oxygen vacancy in amorphous In–Al–Zn–O (In:Al:Zn = 3:1:2), site-averaged value by r2SCAN meta-GGA (remark: a learned potential made the glass; probably too shallow; leaves out levels buried in the valence band, so may be too shallow; some of its traps are shallow in r2SCAN, and may ionise in a larger cell) => filled Kohn-Sham defect level relative to the conduction band minimum (charge 0) -0.67 eV
hydroxylated wurtzite ZnO(0001), with 5.6 bridging OH per nm², ordered monolayer of the silanetriol C8H20O3Si (O-H* + R-Si(OH)3 → O-Si(OH)2R* + H2O, R = octyl), surface density 3.7 molecules per nm², 2 in each cell by rev-vdW-DF2 (remark: this kind of calculation missed its lab check; the polar slab has an unscreened field; the silanes aren't cross-linked; protons moved, so the layer isn't quite the equation's product; includes a rearrangement of the surface) => monolayer thickness (from the uncoated surface's top atom to the molecules', not counting H) 9.2 Å
gaseous WCl5(NHtBu), name: (tert-butylamido)pentachlorotungsten by ωB97M-V//ωB97X-D3(BJ) (remark: not checked against measurements; far from the other functionals) => vertical electron affinity 3.71 eV, adiabatic electron affinity 3.98 eV, anion vertical detachment energy 4.17 eV
bare W(110), Cl atom (in ClSi; bonded to Si) of reacted SiCl2 (split into ClSi (on W) and Cl (on W)), coverage 0.88 per nm² by RPBE ΔSCF on r²SCAN+rVV10 geometries (remark: its lab check passed, but had no case like this; other products may be lower) => core-level Cl 2p3/2 binding energy (from the Fermi level, calibrated to one measured line) 198.99 eV
missing O atom with 2 Cl atoms added, near the boundary of amorphous SiO2 on amorphous InGaZnO4, depth in a-InGaZnO4 = 1.3 Å, relative to interface 1 by r2SCAN meta-GGA (remark: one site in one model; shallow levels aren't counted; includes a wider rearrangement of the stack; its depth differs with its charge) => stable charge with the Fermi level at the VBM of amorphous InGaZnO4 2 e, stable charge with the Fermi level at the CBM of amorphous InGaZnO4 0.00 e
polar orthorhombic (Pca21) ZrO2 with V on 12.5% of the cation sites and N on 6.25% of the anion sites, stress-free, single Zr28V4O60N4 special quasirandom structure, collective polarization reversal through the nonpolar tetragonal intermediate by HSE06 on r²SCAN+rVV10 geometries (remark: the polar phase is strongly distorted; a more distorted form of the stress-free polar phase is lower) => calculated band gap (at the transition state) 3.45 eV
polar o-Hf0.5Zr0.5O2 with 6.25% of the cations replaced by Lu and 1.56% of the O sites left vacant as compensation, -2% biaxially strained (111) film, disorder represented by a single Hf15Zr15Lu2O63 SQS, concerted polarization flip along the tetragonal pathway by r2SCAN meta-GGA (remark: the same calculation in r2SCAN+rVV10 missed its lab check; real films switch at far lower fields) => intrinsic coercive field from the path's steepest slope (forward) 8.8 MV/cm, intrinsic coercive field from the path's steepest slope (backward) 8.1 MV/cm
equilibrium between [Co(H2O)6]³⁺ + C10H12N2O8⁴⁻ and [Co(C10H12N2O8)]⁻ + 6 H2O in water, ligand, in any protonation state: ethylenediaminetetraacetate by PBE0-D3(BJ)/SMD//B3LYP-D4 with no outer waters (remark: the same calculation in ωB97M-V/SMD missed its lab check; the method's mean absolute error on like measurements is 10.0 log units) => log10 of the binding constant at 25 °C 89.0
sinoite (disilicon dinitride oxide), Ni incorporated on the Si sublattice (Ni_Si), charge -2, spin 1, about C1 symmetry, nucleus: Ni with 1 O at 1.88 Å and 3 N at 1.93 to 1.96 Å, part of the defect and with the most spin by r²SCAN on HSE06 geometries (remark: transition-metal guests' couplings missed their lab check; much of the isotropic part may be the PAW potential's error; the orbital term is left out, and may be large) => isotropic ⁶¹Ni hyperfine coupling a 38.9 MHz
hafnon (hafnium(IV) silicate), vanadium incorporated on the Hf sublattice, charge -2, spin 3/2, about C2v symmetry, nucleus: O with 1 Si at 1.60 Å, 1 V at 2.12 Å and 1 Hf at 2.16 Å, 2.12 Å from the atom with the most spin, mean of 2 alike by DD-PBE0 on HSE06 geometries => isotropic ¹⁷O hyperfine coupling a 4.07 MHz, axial ¹⁷O hyperfine coupling b (A∥ = a + 2b) 0.19 MHz, net spin on the atom (in its Voronoi cell) 0.031 electrons
Ta2N (space group P-31m), Br trapped at a vacancy of Ta, Br next to 7 Ta and 4 N by r2SCAN meta-GGA => Bader charge of Br -0.67 e, Bader volume of Br 18.2 Å³
SiHCl3 adsorbed on hydroxylated rutile SnO2(110), with 4.7 terminal OH and 4.7 bridging OH per nm², coverage 0.78 per nm², intact by RPBE-D3//r²SCAN+rVV10 (remark: not checked against measurements; depends on the slab's thickness) => adsorption energy (negative if bound) -0.42 eV
reaction of Mo(C6H6)2(g) with 2 SiH4(g) to give MoSi2(s), C6H6(g), 3 C2H2(g) and 4 H2(g) by rev-vdW-DF2 (remark: this method missed its lab check, putting depositions too far uphill) => electronic reaction energy 3.87 eV, reaction free energy with each gas at 1 bar (200 °C) 0.09 eV, reaction free energy with each gas at 1 bar (300 °C) -0.62 eV, reaction free energy with each gas at 1 bar (400 °C) -1.34 eV
La/H co-substituted tetragonal HfO2 of space group P42/nmc, with La on 6.25% of cation sites and H on 3.12% of anion sites, zero pressure, one Hf30La2O62H2 SQS by DFT-LDA (remark: the same calculation in r2SCAN+rVV10 missed its lab check; the tetragonal cell is distorted, and is tetragonal only on average) => mean static permittivity (at fixed strain) 37.8, lowest principal static permittivity (at fixed strain) 24.1, middle principal static permittivity (at fixed strain) 42.0, highest principal static permittivity (at fixed strain) 47.4
the aqueous equilibrium [Sb(OH)6]⁻ + C6H6O2 ⇌ [Sb(C6H4O2)(OH)4]⁻ + 2 H2O, ligand, in any protonation state: catecholate by ωB97M-V/SMD//B3LYP-D4 with no outer waters (remark: not checked against measurements, and ωB97M-V/SMD's mean absolute error on binding constants is 9.3 log units) => log10 of the equilibrium constant at 25 °C 6.8, standard Gibbs energy of reaction at 25 °C -38.9 kJ/mol
diamond cubic Si (space group Fd-3m), Zn on Si's site next to interstitial Ni, in its lowest form at each charge by DD-r²SCAN => lowest principal value of the elastic dipole (positive if it expands the crystal) (charge -1, Fermi level at the valence band top) -0.1 eV, middle principal value of the elastic dipole (positive if it expands the crystal) (charge -1, Fermi level at the valence band top) 5.1 eV, highest principal value of the elastic dipole (positive if it expands the crystal) (charge -1, Fermi level at the valence band top) 8.1 eV